Calculated properties

When an O atom (neighbours Ga at 1.88 Å (which has 5 O), Zn at 2.07 Å (5 O), In at 2.08 Å (5 O), Zn at 2.27 Å (5 O); 3.16 Å from the defect) at an O vacancy (charge +2; the missing O was bonded to 3 In; nearest metals In at 2.5 Å, In at 2.6 Å, In at 3.0 Å, Zn at 3.2 Å and Zn at 3.4 Å) in amorphous In-Ga-Zn oxide (In:Ga:Zn = 3:1:2) (1 eV broadening, energy scale calibrated to ZnO's measured peak) is calculated with r2SCAN with half a core hole (remark: such values missed their lab check; a learned potential made the glass), the onset of the O K-edge absorption (where the cross-section reaches 0.25 Mb) is 531.44 eV, the centroid of the O K-edge absorption (over 528 to 548 eV) is 538.99 eV, the peak energy of the O K-edge absorption (1st of 3 peaks) is 534.8 eV, the peak energy of the O K-edge absorption (2nd of 3 peaks) is 540.6 eV and the peak energy of the O K-edge absorption (3rd of 3 peaks) is 545.6 eV. When a random O atom in amorphous InGaO_x (In/Ga = 3/1) (non-defective) is calculated with LAK with a full core hole on r2SCAN geometries (remark: such values missed their lab check; a learned potential made the glass), the onset of the O K-edge absorption (where the cross-section reaches 0.25 Mb, with 1 eV broadening, calibrated to ZnO's measured peak, mean over the 11 sites where it's bonded to 3 In) is 531.36 eV, the onset of the O K-edge absorption (where the cross-section reaches 0.25 Mb, with 1 eV broadening, calibrated to ZnO's measured peak, mean over the 16 sites where it's bonded to 3 In and 1 Ga) is 532.08 eV, the onset of the O K-edge absorption (where the cross-section reaches 0.25 Mb, with 1 eV broadening, calibrated to ZnO's measured peak, mean over the 11 sites where it's bonded to 4 In) is 531.59 eV, the onset of the O K-edge absorption (where the cross-section reaches 0.25 Mb, with 1 eV broadening, calibrated to ZnO's measured peak, mean over the 8 sites where it's bonded to 1 In and 2 Ga) is 532.27 eV, the centroid of the O K-edge absorption (over 528 to 548 eV, with 1 eV broadening, calibrated to ZnO's measured peak, mean over 64 sites) is 538.36 eV and the centroid of the O K-edge absorption (over 528 to 548 eV, with 1 eV broadening, calibrated to ZnO's measured peak, lowest of 64 sites) is 537.87 eV. We ran LAK with a full core hole on r2SCAN geometries on an O atom (neighbours Ga at 1.93 Å (which has 4 O), Ga at 2.00 Å (5 O), In at 2.17 Å (5 O), In at 2.46 Å (5 O)) in a-In–Ga–Zn–O with cation ratio In:Ga:Zn = 3:2:1 (defect-free, melt-quenched sample 8, broadened by 1 eV, energy scale aligned to the experimental peak of ZnO) (remark: such values missed their lab check; a learned potential made the glass) and found that its onset of the O K-edge absorption (where the cross-section reaches 0.25 Mb) is 532.61 eV, its centroid of the O K-edge absorption (over 528 to 548 eV) is 538.18 eV, its peak energy of the O K-edge absorption (1st of 3 peaks) is 534.4 eV, its peak energy of the O K-edge absorption (2nd of 3 peaks) is 537.6 eV and its peak energy of the O K-edge absorption (3rd of 3 peaks) is 546.6 eV. We ran r2SCAN with half a core hole on an O atom (neighbours Ga at 1.86 Å (which has 4 O), Ga at 2.12 Å (5 O), In at 2.18 Å (6 O), In at 2.20 Å (6 O)) in amorphous InGaO_x (In/Ga = 1/2) (defect-free, melt-quenched sample 1, broadened by 1 eV, energy scale aligned to the experimental peak of ZnO) (remark: such values missed their lab check; a learned potential made the glass) and found that its onset of the O K-edge absorption (where the cross-section reaches 0.25 Mb) is 532.32 eV, its centroid of the O K-edge absorption (over 528 to 548 eV) is 538.99 eV, its peak energy of the O K-edge absorption (1st of 3 peaks) is 534.8 eV, its peak energy of the O K-edge absorption (2nd of 3 peaks) is 538.9 eV and its peak energy of the O K-edge absorption (3rd of 3 peaks) is 544.4 eV. When the O atom (of those within 4 Å) whose 1s level changes most at an O vacancy (charge +2) in a-In–Ga–Zn–O with cation ratio In:Ga:Zn = 4:1:1 is calculated with LAK with a full core hole on r2SCAN geometries (remark: such values missed their lab check; a learned potential made the glass; some sites include a lasting rearrangement of the glass), the onset of the O K-edge absorption (where the cross-section reaches 0.25 Mb, with 1 eV broadening, calibrated to ZnO's measured peak, mean over 31 sites) is 531.44 eV, the onset of the O K-edge absorption (where the cross-section reaches 0.25 Mb, with 1 eV broadening, calibrated to ZnO's measured peak, lowest of 31 sites) is 530.02 eV, the onset of the O K-edge absorption (where the cross-section reaches 0.25 Mb, with 1 eV broadening, calibrated to ZnO's measured peak, highest of 31 sites) is 532.58 eV, the scatter (1σ) of the onset of the O K-edge absorption (over 31 sites) is 0.53 eV, the onset of the O K-edge absorption (where the cross-section reaches 0.25 Mb, with 1 eV broadening, calibrated to ZnO's measured peak, mean over the 5 sites where it's bonded to 2 In and 1 Ga) is 531.76 eV and the onset of the O K-edge absorption (where the cross-section reaches 0.25 Mb, with 1 eV broadening, calibrated to ZnO's measured peak, mean over the 4 sites where it's bonded to 2 In, 1 Ga and 1 Zn) is 531.43 eV. When an O atom (of a hydroxyl; neighbours In at 2.12 Å (which has 5 O), Zn at 2.17 Å (5 O), In at 2.37 Å (6 O); H at 0.973 Å; 0.97 Å from the defect) at interstitial H (charge +1; as a hydroxyl; nearest metals Ga at 2.6 Å, Zn at 2.7 Å, In at 2.7 Å, In at 3.0 Å and In at 3.0 Å) in melt-quenched amorphous InGaZnO₄ (quench rate 270 K/ps) (smeared by 1 eV, energy axis anchored to the peak position measured for ZnO) is calculated with r2SCAN with half a core hole (remark: such values missed their lab check; a learned potential made the glass; includes a lasting rearrangement of the glass), the onset of the O K-edge absorption (where the cross-section reaches 0.25 Mb) is 532.97 eV, the centroid of the O K-edge absorption (over 528 to 548 eV) is 539.97 eV, the peak energy of the O K-edge absorption (1st of 3 peaks) is 535.1 eV, the peak energy of the O K-edge absorption (2nd of 3 peaks) is 538.2 eV and the peak energy of the O K-edge absorption (3rd of 3 peaks) is 545.8 eV. We ran r2SCAN with a full core hole on an O atom (neighbours Ga at 1.93 Å (which has 5 O), In at 2.05 Å (5 O), In at 2.17 Å (6 O)) in amorphous InGaO_x (In/Ga = 1/1) (defect-free, melt-quenched sample 7, broadened by 1 eV, energy scale aligned to the experimental peak of ZnO) (remark: such values missed their lab check; a learned potential made the glass) and found that its onset of the O K-edge absorption (where the cross-section reaches 0.25 Mb) is 531.13 eV, its centroid of the O K-edge absorption (over 528 to 548 eV) is 538.41 eV, its peak energy of the O K-edge absorption (1st of 3 peaks) is 532.9 eV, its peak energy of the O K-edge absorption (2nd of 3 peaks) is 537.7 eV and its peak energy of the O K-edge absorption (3rd of 3 peaks) is 546.0 eV. We ran LAK with a full core hole on r2SCAN geometries on an O atom (neighbours Zn at 1.94 Å (which has 4 O), Zn at 2.00 Å (3 O), Zn at 2.00 Å (4 O), Zn at 2.13 Å (4 O); 2.59 Å from the defect) at an O vacancy (charge 0; the missing O was bonded to 4 Zn; nearest metals Zn at 1.6 Å, Zn at 1.8 Å, Zn at 1.9 Å, Zn at 2.1 Å and Zn at 3.5 Å) in amorphous InZnO_x (In/Zn = 1/3) (smeared by 1 eV, energy axis anchored to the peak position measured for ZnO) (remark: such values missed their lab check; a learned potential made the glass) and found that its onset of the O K-edge absorption (where the cross-section reaches 0.25 Mb) is 531.52 eV, its centroid of the O K-edge absorption (over 528 to 548 eV) is 538.42 eV, its peak energy of the O K-edge absorption (1st of 3 peaks) is 534.7 eV, its peak energy of the O K-edge absorption (2nd of 3 peaks) is 542.5 eV and its peak energy of the O K-edge absorption (3rd of 3 peaks) is 547.3 eV. When an O atom (neighbours Zn at 1.97 Å (which has 4 O), Zn at 1.99 Å (4 O), Zn at 2.09 Å (4 O), In at 2.16 Å (5 O)) in amorphous InZnO_x (In/Zn = 1/2) (defect-free, melt-quenched sample 4, broadened by 1 eV, energy scale aligned to the experimental peak of ZnO) is calculated with LAK with a full core hole on r2SCAN geometries (remark: such values missed their lab check; a learned potential made the glass), the onset of the O K-edge absorption (where the cross-section reaches 0.25 Mb) is 531.50 eV, the centroid of the O K-edge absorption (over 528 to 548 eV) is 538.34 eV, the peak energy of the O K-edge absorption (1st of 2 peaks) is 535.2 eV and the peak energy of the O K-edge absorption (2nd of 2 peaks) is 537.8 eV. We ran r2SCAN with half a core hole on an O atom (neighbours Ga at 1.81 Å (which has 4 O), Ga at 1.83 Å (4 O), Zn at 2.04 Å (4 O); 2.28 Å from the defect) at an O vacancy (charge +2; the missing O was bonded to 1 Ga and 3 Zn; nearest metals Zn at 2.0 Å, Zn at 2.3 Å, Zn at 2.5 Å, Ga at 3.2 Å and Ga at 3.2 Å) in amorphous GaZnO_x (Ga/Zn = 1/1) (smeared by 1 eV, energy axis anchored to the peak position measured for ZnO) (remark: such values missed their lab check; a learned potential made the glass; includes a lasting rearrangement of the glass) and found that its onset of the O K-edge absorption (where the cross-section reaches 0.25 Mb) is 532.14 eV, its centroid of the O K-edge absorption (over 528 to 548 eV) is 539.32 eV, its peak energy of the O K-edge absorption (1st of 4 peaks) is 536.2 eV, its peak energy of the O K-edge absorption (2nd of 4 peaks) is 538.2 eV, its peak energy of the O K-edge absorption (3rd of 4 peaks) is 540.8 eV and its peak energy of the O K-edge absorption (4th of 4 peaks) is 544.7 eV. When an O atom (neighbours Ga at 2.00 Å (which has 5 O), In at 2.09 Å (5 O), In at 2.15 Å (5 O), In at 2.36 Å (6 O)) in a-In–Ga–Zn–O with cation ratio In:Ga:Zn = 10:1:1 (defect-free, melt-quenched sample 6, broadened by 1 eV, energy scale aligned to the experimental peak of ZnO) is calculated with r2SCAN with half a core hole (remark: such values missed their lab check; a learned potential made the glass), the onset of the O K-edge absorption (where the cross-section reaches 0.25 Mb) is 531.32 eV, the centroid of the O K-edge absorption (over 528 to 548 eV) is 538.69 eV, the peak energy of the O K-edge absorption (1st of 2 peaks) is 533.6 eV and the peak energy of the O K-edge absorption (2nd of 2 peaks) is 539.7 eV. We ran r2SCAN with a full core hole on an O atom (neighbours In at 2.10 Å (which has 5 O), In at 2.18 Å (5 O), In at 2.33 Å (6 O)) in amorphous InZnO_x (In/Zn = 5/1) (lower-energy rearrangement of defect-free quenched sample 1, with a broadening of 1 eV, photon energies calibrated to the peak measured for ZnO) (remark: such values missed their lab check; a learned potential made the glass) and found that its onset of the O K-edge absorption (where the cross-section reaches 0.25 Mb) is 530.78 eV, its centroid of the O K-edge absorption (over 528 to 548 eV) is 537.89 eV, its peak energy of the O K-edge absorption (1st of 3 peaks) is 532.3 eV, its peak energy of the O K-edge absorption (2nd of 3 peaks) is 536.8 eV and its peak energy of the O K-edge absorption (3rd of 3 peaks) is 546.1 eV. We ran LAK with a full core hole on r2SCAN geometries on an O atom (neighbours In at 2.12 Å (which has 5 O), In at 2.15 Å (5 O), In at 2.18 Å (6 O), In at 2.36 Å (6 O)) in amorphous In-Ga-Zn oxide (In:Ga:Zn = 3:1:1) (defect-free, quenched sample 5, 1 eV broadening, energy scale calibrated to ZnO's measured peak) (remark: such values missed their lab check; a learned potential made the glass) and found that its onset of the O K-edge absorption (where the cross-section reaches 0.25 Mb) is 531.45 eV, its centroid of the O K-edge absorption (over 528 to 548 eV) is 538.30 eV, its peak energy of the O K-edge absorption (1st of 3 peaks) is 532.9 eV, its peak energy of the O K-edge absorption (2nd of 3 peaks) is 539.7 eV and its peak energy of the O K-edge absorption (3rd of 3 peaks) is 546.5 eV. We ran LAK with a full core hole on r2SCAN geometries on an O atom (of a hydroxyl; neighbours Ga at 1.86 Å (which has 5 O), In at 2.26 Å (6 O); H at 0.982 Å; 0.98 Å from the defect) at interstitial H (charge +1; as a hydroxyl; nearest metals Ga at 2.3 Å, Ga at 2.5 Å, Ga at 2.7 Å, In at 2.9 Å and In at 3.1 Å) in amorphous InGaO_x (In/Ga = 1/5) (smeared by 1 eV, energy axis anchored to the peak position measured for ZnO) (remark: such values missed their lab check; a learned potential made the glass) and found that its onset of the O K-edge absorption (where the cross-section reaches 0.25 Mb) is 533.55 eV, its centroid of the O K-edge absorption (over 528 to 548 eV) is 539.69 eV and its peak energy of the O K-edge absorption (the only peak) is 537.7 eV. We ran r2SCAN with a full core hole on an O atom (neighbours Ga at 1.83 Å (which has 4 O), Ga at 1.93 Å (4 O), Ga at 2.11 Å (5 O); 1.51 Å from the defect) at an O vacancy (charge +2; the missing O was bonded to 3 Ga; nearest metals Ga at 1.9 Å, Ga at 1.9 Å, Ga at 2.1 Å, Ga at 3.2 Å and Zn at 3.5 Å) in amorphous Ga-Zn oxide (Ga:Zn = 2:1) (1 eV broadening, energy scale calibrated to ZnO's measured peak) (remark: such values missed their lab check; a learned potential made the glass; includes a lasting rearrangement of the glass) and found that its onset of the O K-edge absorption (where the cross-section reaches 0.25 Mb) is 532.51 eV, its centroid of the O K-edge absorption (over 528 to 548 eV) is 538.37 eV, its peak energy of the O K-edge absorption (1st of 2 peaks) is 534.1 eV and its peak energy of the O K-edge absorption (2nd of 2 peaks) is 538.7 eV. When an O atom (neighbours Ga at 1.82 Å (which has 4 O), Ga at 1.85 Å (4 O), Ga at 1.97 Å (6 O)) in a-In–Ga–Zn–O with cation ratio In:Ga:Zn = 1:4:1 (defect-free, melt-quenched sample 8, broadened by 1 eV, energy scale aligned to the experimental peak of ZnO) is calculated with r2SCAN with a full core hole (remark: such values missed their lab check; a learned potential made the glass), the onset of the O K-edge absorption (where the cross-section reaches 0.25 Mb) is 532.74 eV, the centroid of the O K-edge absorption (over 528 to 548 eV) is 538.85 eV, the peak energy of the O K-edge absorption (1st of 3 peaks) is 534.8 eV, the peak energy of the O K-edge absorption (2nd of 3 peaks) is 538.0 eV and the peak energy of the O K-edge absorption (3rd of 3 peaks) is 540.1 eV.